Ir Σ5(210) grain boundary with S at interstitial site 1 / LDA (SIESTA, on a learned potential's structure, single-ζ) / specific resistance: 0.8329 fΩ m²
Σ5(210) symmetric tilt grain boundary in Cu with S on the large-volume substitutional site / r2SCAN (our DFT code, relaxing) / segregation energy per defect: -1.26 eV / boundary energy: -0.411 J/m² / excess volume: 1.34 Å / specific resistance: 0.8667 fΩ m²
in-film Se-on-Si substitution with 6 Ti and 1 Si neighbours at the a-Ti0.50Si0.50-on-Si contact (site 3, wide sample 8) / HSE06 with spin–orbit coupling / segregation energy from the bulk: -2.96 eV / shift of the electron barrier: 0.00595 eV
O2 on adsorbate-free Zr(0001) / the mean of r2SCAN and BEEF-vdW / O2 dissociation barrier: 0.00 eV / O2 dissociative adsorption energy: -12.0 eV / work function before O2 arrives: 4.28 eV
substitutional B on Si site 3 (3 Co and 2 Si neighbors) in layer 1 of the a-Co0.50Si0.50/Si interface (sample 4) / HSE06 (VASP, unrelaxed) / segregation energy from the bulk: -0.708 eV / shift of the electron barrier: 0.277 eV
Ru (20-23) GB + 2 O (interstitial, sites 1 and 3) / LDA (VASP, on a learned potential's structure) / segregation energy per defect: -1.67 eV
O2 on a Mg(0001)-supported Au monolayer with no preadsorbed species / PET-MAD (a learned potential) / O2 dissociation barrier: 0.00 eV / O2 dissociative adsorption energy: -10.3 eV
Rh Σ5(310) grain boundary with O at interstitial site 1 / r²SCAN / excess volume: 0.580 Å / specific resistance: 0.4654 fΩ m²
oxygen on Ag(111) at +3% strain / the mean of r2SCAN and BEEF-vdW / O adsorption energy at 1/4 ML: -0.504 eV / O adsorption energy from 1/4 to 1/2 ML: 0.459 eV / O adsorption energy from 1/2 to 1 ML: 1.46 eV / change in work function at 1/4 ML: 1.1 eV / upright O vibration at 1/4 ML: 327 cm⁻¹ / energy of swapping the top two layers under oxygen: 0.00 eV/atom
Al_Si defect coordinated to 1 Ge and 3 Si at site 1 in plane 5 of Si0.5Ge0.5/a-Ti0.33(Si,Ge)0.67 junction sample 4 / HSE06 with spin–orbit coupling / segregation energy from the bulk: -0.369 eV / shift of the electron barrier: 1.02 eV
the insertion of GaBr into H3Si-SnH3 / MP2 (PySCF) / insertion barrier: 113.31 kJ/mol / reaction energy: -34.73 kJ/mol
a Σ11(113) grain boundary in Ir with Cl for its roomy atom, in a 2-fold cell / PET-MAD (a learned potential) / segregation energy per defect: -0.644 eV / boundary energy: 0.0315 J/m² / excess volume: 0.844 Å
atomic oxygen on the Rh(111) surface / r2SCAN (VASP) / O adsorption energy at 1/4 ML: -1.95 eV / change in work function at 1/4 ML: 0.70 eV
oxygen on the (0001) face of hafnium subjected to +2% strain / the mean of r2SCAN and BEEF-vdW / O adsorption energy at 1/4 ML: -6.29 eV / O adsorption energy from 1/4 to 1/2 ML: -6.12 eV / O adsorption energy from 1/2 to 1 ML: -5.40 eV / change in work function at 1/4 ML: -0.30 eV / upright O vibration at 1/4 ML: 424 cm⁻¹ / energy of swapping the top two layers under oxygen: 0.00 eV/atom
the insertion of SiHF into H3Sn-NH2 / OrbMol (a learned potential, on PBE0 structures) / binding energy of the complex: 119.61 kJ/mol / insertion barrier: -93.01 kJ/mol / reaction energy: -271.47 kJ/mol
Σ5(210) grain boundary in Cu, second form, with its roomy atom taken out and its tight atom taken out / r2SCAN (CP2K, on a learned potential's structure) / specific resistance: 0.1777 fΩ m²
a (10-11) grain boundary in Ru with C in hole 2 and C for its roomy atom / PET-MAD (a learned potential) / segregation energy per defect: -0.156 eV / boundary energy: 0.0200 J/m² / excess volume: 1.30 Å
chemisorbed oxygen on Re/Al(111) capped with one monolayer of Al (-4.8% strain) / PET-MAD (a learned potential) / O adsorption energy at 1/4 ML: -5.48 eV / O adsorption energy from 1/4 to 1/2 ML: -5.20 eV / O adsorption energy from 1/2 to 1 ML: -6.05 eV / upright O vibration at 1/4 ML: 430 cm⁻¹
Pd jump around site 30 in a-SiO2 model A (path S→Si⁴⁺→S, both S on O sites, Si-O-Si = 127°, 132°) / HSE06 (VASP, on relaxed structures, force limit: 0.02) / energy change in the hop: -0.0264 eV / migration barrier: 0.331 eV
N hopping along Ge(for Si⁰)-Ge(for Si³⁺)-S(for O) at a rough Si(001)/SiO2 interface (entry 19: Si-Si 2.35 Å, Si-O-Si 140°) at +4.0% strain / PET-MAD (a learned potential) / formation energy relative to the atom in crystalline Si: -0.313 eV / migration barrier: 2.07 eV
Cu migration in charge state +1 along the Si⁰–Si²⁺–O path at the Si(001)/SiO2 interface (model A, entry 20, Si–Si bond length 2.36 Å, Si–O–Si bond angle 139°) / PET-MAD (a learned potential) / energy change in the hop: 1.75 eV / migration barrier: 2.11 eV
oxygen on the Ir(111)-supported Pt monolayer following 3 L O2 exposure at 400 K / kinetic Monte Carlo on BEEF-vdW (Quantum ESPRESSO) / oxygen coverage: 0.00 ML
O-covered Al–Li–Al(111) surface / PET-MAD (a learned potential) / O adsorption energy at 1/4 ML: -5.45 eV / O adsorption energy from 1/4 to 1/2 ML: -5.55 eV / O adsorption energy from 1/2 to 1 ML: -6.14 eV / upright O vibration at 1/4 ML: 353 cm⁻¹
C for Si in the film (site 1, with 1 Ni and 3 Si as neighbours) at a contact of amorphous Ni0.50Si0.50 on Si, sample 3 / a tunnelling model on r2SCAN (VASP, relaxed) / log10 of the contact resistivity in Ω cm²: -8.81
oxygen on the (111) face of platinum after a 1000-langmuir dose of O2 at 350 K / the mean of r2SCAN and BEEF-vdW (remark: a saddle wasn't confirmed) / adsorption energy of the last O atoms: -1.08 eV / mean O adsorption energy: -1.07 eV
oxygen on the (0001) face of ruthenium after a 1.5-langmuir dose of O2 at 200 K / kinetic Monte Carlo on the mean of r2SCAN and BEEF-vdW / oxygen coverage: 0.37 ML
a Σ9(221) grain boundary in Mo / r2SCAN (CP2K, on a learned potential's structure) / specific resistance: 0.7724 fΩ m²
substitutional Ga on Si site 2 (1 Ti and 4 Si neighbors) in layer 2 of the a-Ti0.50Si0.50/Si interface (sample 7) / HSE06 with spin–orbit coupling / segregation energy from the bulk: -0.993 eV / shift of the electron barrier: 0.122 eV
substitutional In on Si site 1 of plane 4, with 4 Si nearest neighbors, in sample 2 of an amorphous Ti0.33Si0.67 contact to Si / a tunnelling model on r2SCAN (VASP, relaxed) / log10 of the contact resistivity in Ω cm²: -9.34
a (10-13) grain boundary in Ru with S in hole 1 / PET-MAD (a learned potential) / segregation energy per defect: -0.274 eV / boundary energy: 0.426 J/m² / excess volume: 0.461 Å
Si⁰–Si³⁺–O pathway for silicon migration in model A of the Si(111)–SiO2 interface (case 1: r_Si–Si = 2.34 Å, θ_Si–O–Si = 117°) / PET-MAD (a learned potential) / formation energy relative to the atom in crystalline Si: 1.57 eV / energy change in the hop: 2.02 eV
a Σ5(310) grain boundary in Mo with S for its roomy atom / LDA (SIESTA, unrelaxed, basis: double-ζ polarised) / specific resistance: 0.8534 fΩ m²